{"compound": "CoAl5", "space_group": "P-3m1", "system": "Pb substituting for Al (site 2 of 3), 1 in 20", "method": "GGA-PBEsol", "unit-cell edge length a [Å]": 2.850, "unit-cell parameter c [Å]": 13.06, "average nearest-neighbor distance at the 3-coordinate dopant site [Å]": 2.626, "volume change per atom [%]": 3.732}
{"compound": "Na2In2SiS6", "space_group": "No. 9", "system": "boron at the silicon position (B_Si), substitution level 1/4", "method": "HSE", "unit-cell edge length a [Å]": 12.01, "lattice parameter b [Å]": 7.936, "unit-cell parameter c [Å]": 12.31, "average nearest-neighbor distance at the 4-coordinate dopant site [Å]": 1.921, "volume change per atom [%]": -1.482}